r2SCAN+rVV10 run on a 6-atom Fe cluster on bare CoSi2(111), ending in a Si-Co-Si trilayer, lowest flat-lying form (remark: the flat form isn't level) finished: smallest Fe-Fe separation within the cluster = 2.41 Å, shortest bond length to surface Si = 2.26 Å, Bader charge transfer from the cluster to the support (positive when the cluster loses electrons) = 0.65 e, cluster-projected net spin moment, Hirshfeld scheme = 14.9 μ_B, cluster–support adhesion energy, E_adh (gas-phase cluster fixed in the adsorbed geometry as reference, positive for binding) = 20.16 eV
r2SCAN+rVV10 run on Fe_4 cluster on the clean wurtzite ZnO(101̄0) surface, most stable three-dimensional or standing geometry finished: smallest Fe-Fe separation within the cluster = 2.33 Å, shortest bond length to surface O = 1.92 Å, Bader charge transfer from the cluster to the support (positive when the cluster loses electrons) = 0.94 e, cluster-projected net spin moment, Hirshfeld scheme = 13.6 μ_B, cluster–support adhesion energy, E_adh (gas-phase cluster fixed in the adsorbed geometry as reference, positive for binding) = 5.01 eV